DFT results

According to DFT-r2SCAN, BaGa2AlGe (Imm2) has an average partial charge on barium by Bader partitioning of 1.22 e, an average partial charge on gallium by Bader partitioning of -0.44 e, an average partial charge on aluminum by Bader partitioning of 0.94 e and an average partial charge on germanium by Bader partitioning of -1.27 e. At the r²SCAN+U level, CuCo(PO4)2 (P2_1/m) shows an energy above the convex hull of 105 meV atom⁻¹ and a ρ_calc of 3.64 g/cm3. According to r²SCAN+rVV10, MnCr2Se6 (C2/m) has a shear modulus of 20.5 GPa, a Young modulus of 53.6 GPa, a Poisson ratio (ν) of 0.30, a ρ_calc of 5.71 g/cm3, a K of 42.1 GPa and a universal elastic anisotropy index of 1.7. According to DFT-r2SCAN, CuAg4 (P4/nmm) has a mean atomic volume of 16.1 A^3/atom.